Simulation summary

indium monosulfide, atomically thin sheet by rVV10 => electron affinity χ 4.95 eV
ZrSi$_2$CGe$_2$ (space group No. 44) by DFT-PBE (remark: doubtful) => density of states N(E) averaged over approximately E$_F$ ± 0.4 eV 0.394 states/eV per atom
CdZnSeS (space group No. 115), SL with (m, n) = (2, 2) by DFT-PBE => CBM effective mass 0.10 m0
HfSnCl$_8$ (space group No. 2), SL with (m, n) = (2, 2) by DFT (LDA) => calculated band-gap energy 2.40 eV
Cd$_2$PCl, atomically thin sheet by PBE+D3(BJ) => lattice parameter along the a axis 4.304 Å, average nearest-neighbour interatomic distance 2.548 Å, vertical distance between the top and bottom atoms 3.797 Å
ordered PtGe$_{0.5}$Si$_{0.5}$ (space group No. 31) by DFT-PBE => volume per atom 16.1 A^3/atom
TaCo$_2$Al (space group No. 123) by DFT-PBE => volume per atom 12.9 A^3/atom
CoPtNi (space group No. 44) by LAK (remark: doubtful: the average over energy may be far from the value at the Fermi level itself, and can even change the other way) => density of states N(E) averaged over approximately E$_F$ ± 0.4 eV 0.729 states/eV per atom